{"formula": "Si–O bond cleavage in Si(OH)2F-OSi(OH)3 (a cluster model of SiO2) by OH⁻ in aqueous solution", "case": "3 added explicit waters, c(etchant) = 1 mol/L, along the associative path", "xc": "r2SCAN-D4/SMD//B3LYP-D4", "remark": "this method missed its lab check", "largest free energy barrier at 25 °C measured from the reactants or any preceding minimum [kJ/mol]": 41.8, "log10 k (Eyring, per bond, k in s⁻¹, 25 °C, 1 M etchant)": 5.5}
{"formula": "a free-standing (001) film of 6 cation layers cut from polar orthorhombic (Pca21) Hf0.5Zr0.5O2", "case": "polar axis c, Hf and Zr in alternate planes, at +1.5% biaxial strain, with 1 × (OH⁻ added on the positive face and H⁺ added on the negative face) per 27 Å² cell", "xc": "LDA on r2SCAN+rVV10 geometries", "remark": "not checked against measurements; sensitive to the arrangement of H", "difference in vacuum energy level, positively poled face minus negatively poled face [eV]": 0.37}
{"formula": "clean GaAs(001)-c(4×4)β, strained by +3.0% in its plane", "case": "reaction 2 As (top layer) → As2(g) + a dimer vacancy (desorption of a group V dimer) at the two atoms of one dimer (bare As and bare As), at the center dimer of a dimer block, 1.35 nm² supercell", "xc": "rev-vdW-DF2//r2SCAN+rVV10", "remark": "not checked against measurements; for the first to leave a perfect terrace; no saddle was found", "activation barrier [eV]": 4.07}
{"formula": "ZnO", "case": "interstitial B atom (B_i), Δμi = 0 for all elements, relative to the elemental phases", "xc": "DFT-HSE06", "remark": "a lower state may be missing; not checked against measurements", "defect formation energy at mid-gap [eV]": -1.17, "lowest-formation-energy charge state at midgap [e]": 3, "defect formation energy of the +3 charge state for EF at the valence band edge [eV]": -4.99}
{"formula": "wurtzite GaN with Sc on 16.7% of the cation sites, with the dopants confined to every second basal plane", "case": "stress-free, Ga40Sc8N48 cell, lowest unconstrained path found for polarization reversal in 48 formula units", "xc": "HSE06 on r2SCAN+rVV10 geometries", "remark": "not checked against measurements", "ΔEsw (switching barrier) [meV per formula unit]": 93.1}
{"formula": "amorphous HfO2 on an amorphous SiO2 substrate", "case": "Si atom (bonded to 4 O at 1.62 to 1.63 Å; 5.2 Å into the amorphous SiO2 from the interface) in a stack", "xc": "HSE06 ΔSCF", "remark": "atoms' shifts narrowly missed their lab check; one small model of the interface; the frozen core made Si's shifts 12% too large in test molecules", "Si 2p chemical shift from the average binding energy in the bulk-like region of the amorphous SiO2 [eV]": 0.18}
{"formula": "TiF4 + Al(N(CH3)2)3 → Ti(N(CH3)2)F3 + Al(N(CH3)2)2F (ligand exchange, gas phase)", "xc": "PW6B95-D3(BJ)//ωB97X-D3(BJ)", "remark": "not checked against measurements", "molar reaction enthalpy ΔrH at T = 298 K [kJ/mol]": -37.0}
{"formula": "monoclinic P21/c Hf0.5Zr0.5O2 with 6.25% cation-site Ca doping and 3.12% of O sites vacant for charge compensation", "case": "fully relaxed Hf15Zr15Ca2O62 supercell, one special quasi-random structure", "xc": "DFT-PBEsol", "remark": "not checked against measurements", "shortest axis of the pseudocubic unit cell [Å]": 5.128, "intermediate pseudo-cubic cell parameter [Å]": 5.208, "largest pseudocubic lattice parameter [Å]": 5.297}
{"formula": "alpha-Al2O3", "case": "Bi on Al's site, in its lowest form at each charge", "xc": "DFT-HSE06", "remark": "not checked against measurements", "relaxation volume in charge state +2 with the Fermi level at the valence band maximum [Å^3]": 13.5, "relaxation volume in charge state +2 with the Fermi level at the conduction band minimum [Å^3]": 30.0, "rate of change of the formation energy with equibiaxial tensile strain in (001), charge +2, Fermi level at the top of the valence band [meV/%]": -197, "dE_f/dε (uniaxial stress ∥ [100], tensile ε > 0, q = +2, EF = E_VBM) [meV/%]": -69}
{"formula": "ZnGaInO4", "sg": "No. 10", "case": "interstitial N atom (N_i), Ga and Zn ordered in rows, charge +2, spin 1/2, about Cs symmetry, nucleus: In with 6 O at 2.11 to 2.23 Å, 4.46 Å from the atom with the most spin, mean of 2 alike", "xc": "DFT-HSE06", "remark": "the sign means little, as η is near 1", "¹¹⁵In nuclear quadrupole coupling constant [MHz]": 181, "quadrupole asymmetry parameter": 1}
{"formula": "gaseous MoMe6⁺", "case": "doublet, in loosely held pieces, cation of: hexamethylmolybdenum", "xc": "ωB97X-D3(BJ)", "zero-point vibrational energy [eV]": 5.896}
{"formula": "silicon atom replacing ruthenium at the Σ3 [1-10](111) symmetric tilt grain boundary in RuAl of CsCl type", "case": "solute replacing Ru at 1.2 Å from the GB plane, coverage of 1 atom per 0.62 nm²", "xc": "DFT-r2SCAN", "remark": "not checked against measurements", "ΔE_seg from a substitutional site in bulk RuAl (negative = attractive) [eV]": -1.38}
{"formula": "Si(SiH3)(CH3)(OH)-SiH3(aq)", "case": "reactant state, dash marks the bond to be attacked", "xc": "B3LYP-D4/C-PCM", "internuclear distance of the scissile Si–Si bond to the leaving group [Å]": 2.357}
{"formula": "H-terminated Si(100)-(2×1), one H per surface dimer atom", "case": "reaction HfI4 → HfI3* + I* (opening one of the surface's Si-Si bonds), simulation cell cross-section 1.18 nm²", "xc": "rev-vdW-DF2//r2SCAN+rVV10", "remark": "r2SCAN+rVV10 missed its lab check on barriers; a lower path may exist", "Ea from the adsorbed state [eV]": 2.19, "transition-state energy relative to the separated reactants [eV]": 1.72}
{"formula": "PtS2 bilayer with antiparallel layers shifting laterally from AbC AcB to AbC BaC stacking order", "case": "strain: +2% biaxial, stacking order: bottom → top, anions: uppercase", "xc": "DFT (LDA)", "remark": "not checked against measurements", "fixed lattice constant (a = (1 + ε)a_monolayer at the applied strain ε) [Å]": 3.589, "change in the electrostatic potential step (top vacuum minus bottom vacuum) [mV]": -270.6, "out-of-plane 2D switchable polarisation (magnitude of ΔPz/2) [pC/m]": 1.198, "potential energy barrier for sliding one layer over the other [meV per unit cell]": 31.48, "energy barrier per unit area for interlayer sliding [meV/Å^2]": 2.822, "peak shear stress between the layers [MPa]": 695}
{"formula": "aqueous [Al(C2O4)(OH)(H2O)3]", "case": "octahedral, singlet, ligand bound by 2 carboxyl O; ligand, in any protonation state: oxalate", "xc": "ωB97M-V/SMD//B3LYP-D4 with 12 explicit outer waters", "net intrinsic atomic orbital charge of the outer-sphere water molecules [e]": 0.09}
{"formula": "the product complex of the gas-phase abstraction MoBr4 + SiH3 → MoBr3 + SiH3Br", "case": "quartet", "xc": "ωB97M-V//ωB97X-D3(BJ)", "remark": "not checked against measurements", "enthalpy change from the free reactants at 298 K [kJ/mol]": -152.5}
{"formula": "amorphous TiO2 with 4.1 OH/nm²", "case": "bis(ethylcyclopentadienyl)ruthenium adsorbed on a full inhibitor layer of pyridine (bound by pyridine + H* → C5H6N*; 1.4 per nm²), less one molecule per cell,, 1.46 nm² surface unit cell, gas-phase pressure of 10 Pa", "xc": "transition-state theory on optB88-vdW//r2SCAN+rVV10", "remark": "not checked against measurements; one patch of a glass that a learned potential made; with estimated vibrations", "log10 θ_mol,eq (fractional, non-reactive) at 250 °C": -4.2}
{"formula": "bare TiN(100)", "case": "surface Ti atom (bonded to 5 N, and to F of the adsorbate; 0.1 Å above the adsorbate-free surface's top heavy atom; one of 2 alike) beside reacted octafluorocyclobutane (split into C4F6 (on Ti) and 2 × F (on Ti)), coverage 0.86 per nm²", "xc": "r2SCAN+rVV10", "remark": "other products may be lower", "smallest bonded Ti–N distance [Å]": 2.12, "max. Ti-N bond distance [Å]": 2.23, "surface–adsorbate Ti–F bond length [Å]": 1.83}
{"formula": "AlN", "case": "N–N defect pair (N_i–N_i), most favourable atomic arrangement for each defect charge", "xc": "DFT-r2SCAN", "remark": "not checked against measurements", "defect relaxation volume for q = 0 [Å^3]": 18.2, "slope of the defect formation energy versus biaxial strain in the (001) plane (tensile positive) for charge state 0 [meV/%]": -342, "lowest slope of formation energy vs. tensile strain among defect orientations, uniaxial stress along [100], charge 0 [meV/%]": -172, "dE_f/dε for uniaxial stress ∥ [100] (ε > 0 in tension, q = 0, max. over orientations) [meV/%]": -22}
{"formula": "Hf-doped rutile TiO2 (5 Hf replacing Ti in 8 formula units)", "case": "one quasi-random cell, stress-free, space group Imm2", "xc": "DD-PBE0 on r2SCAN+rVV10 geometries", "remark": "not checked against measurements", "calculated bandgap energy [eV]": 4.30}
{"formula": "amorphous oxide with a metal composition of In:Ga:Zn = 5:1:6", "case": "O atom (neighbours Zn at 1.95 Å (which has 4 O), Zn at 1.95 Å (4 O), In at 2.12 Å (5 O), Zn at 2.14 Å (5 O)), quenched sample no. 4, free of defects, convolved with a 1 eV broadening function, energies calibrated on the observed peak of ZnO", "xc": "r2SCAN with a full core hole", "remark": "such values missed their lab check; a learned potential made the glass", "oxygen K-edge XAS onset (0.25 Mb cross-section threshold) [eV]": 531.67, "spectral centroid Ec of the oxygen K-edge absorption in the range 528 to 548 eV [eV]": 538.86, "X-ray absorption peak energy Ep (O K edge, 1st of 2 peaks) [eV]": 534.5, "O K-edge XAS peak position (peak 2 of 2) [eV]": 543.4}
{"formula": "AlN:Ca,Ta (25 and 12.5 cat%, respectively), layered hexagonal structure with the layers fixed flat", "case": "fully relaxed Al30Ca12Ta6N48 supercell, one special quasi-random structure", "xc": "DFT (LDA)", "remark": "not checked against measurements", "total energy difference with respect to the wurtzite phase [meV per formula unit]": 106.2}
{"formula": "amorphous SiO2 with 4.1 OH/nm²", "case": "reaction [C2H3O2]* + Hf(MeCp)2Me(OMe) → Me* + [C2H3O2]Hf(MeCp)2(OMe) (Hf(MeCp)2Me(OMe) = methoxo(methyl)bis(methylcyclopentadienyl)hafnium) at a full inhibitor layer of acetic acid (bound by AcOH + OH* → C2H3O2* + H2O; 3.4 per nm²), less one molecule per cell,, 1.45 nm² surface unit cell, gas-phase pressure of 10 Pa", "xc": "transition-state theory on r2SCAN+rVV10", "remark": "not checked against measurements; an unconfirmed saddle; one patch of a glass that a learned potential made; the separated products may be too high; the slab has a lower form; with estimated vibrations", "log10(net TOF / s⁻¹) at 150 °C, without competing reactions": -15.1, "log10(net TOF / s⁻¹) at 250 °C, without competing reactions": -12.6, "log10(net TOF / s⁻¹) at 350 °C, without competing reactions": -10.9}
{"formula": "wurtzite Al0.67Sc0.33N containing 16.7 at.% gadolinium relative to total cations", "case": "zero stress, single Al24Sc16Gd8N48 SQS, lowest-energy unconstrained switching path found, 48 f.u. reversed", "xc": "r2SCAN+rVV10", "remark": "4f levels left out", "volume per cation site at the transition state [Å^3]": 25.58, "lattice parameter ratio c/a of the transition-state structure": 1.466, "calculated bandgap energy (at the transition state) [eV]": 2.34}
{"formula": "H2S on GaN(0001) where each top Ga atom carries either NH2 (three in four) or NH3 (one in four)", "case": "molecular adsorption, coverage 0.95 nm⁻²", "xc": "RPBE-D3//r2SCAN+rVV10", "remark": "not checked against measurements; the slab has an unscreened polarization field", "adsorption energy, defined as E(adsorbate/surface) − E(surface) − E(free adsorbate) [eV]": -0.27}
{"formula": "pristine Cu(111)", "case": "Cl atom (bonded to Si; one of 2 alike) of intact adsorbed SiH2Cl2, adsorbed at an areal density of 1.14/nm²", "xc": "r2SCAN ΔSCF on r2SCAN+rVV10 geometries", "remark": "its lab check passed, but had no case like this", "Cl 2p3/2 BE (vs. EF, one-point calibration to experiment) [eV]": 199.24}
{"formula": "Sr and Ge co-doped wurtzite AlN (8.33% and 8.33% of cation sites, respectively)", "case": "fully relaxed Al40Sr4Ge4N48 supercell, one special quasi-random structure", "xc": "r2SCAN+rVV10", "remark": "this method missed its lab check", "ε∞ perpendicular to c": 4.56, "ε∞ (E ∥ c)": 4.71}
{"formula": "gaseous bis(tert-butylamino)silane (SiH2(NHtBu)2)", "case": "C atom (bonded to 3 H and C; one of 6 alike), isolated molecule", "xc": "r2SCAN+rVV10", "length of the C–H bond [Å]": 1.09, "bond distance R(C–C) [Å]": 1.53}
{"formula": "the reaction CHCHC(C)O* → CCHC(C)O* + H* on Mo(321)", "xc": "r2SCAN+rVV10//rev-vdW-DF2", "remark": "the same calculation in rev-vdW-DF2 missed its lab check", "forward activation barrier from the adsorbed reactant [eV]": 0.51}
{"formula": "F interstitial in amorphous In-Ga-Zn-O (In:Ga:Zn = 5:1:3)", "case": "averaged across sites, EF at the CBM, relative to half the F2 energy", "xc": "HSE06 (relaxed in HSE06)", "remark": "a learned potential made the glass; not checked against measurements", "formation energy at charge -1 [eV]": -2.84}
{"formula": "Si-centred dangling bond with mixed Si₂Ge back-bonding in HfO2/SiO2/Si0.5Ge0.5(001) strained to Si", "case": "0.5 Å into the Si0.5Ge0.5 from interface 1, the upper (001) face of Si0.5Ge0.5 against SiO2, total charge 0, reaction: Si• + H2 → Si-H + H", "xc": "LC-ωPBE", "remark": "one path at one site in one model; the bonds that change differ from those named; the released atom ends up bonded, not free; the same calculation in HSE06 missed its lab check", "energy of the initial state with respect to the neutral dangling bond plus free H2 [eV]": -0.19, "energy of the transition state with respect to the neutral dangling bond plus free H2 [eV]": 1.31, "FS energy referenced to the separated reactants, neutral dangling bond and gas-phase H2 [eV]": -0.01, "reaction energy at infinite separation of reactants and products [eV]": 0.93}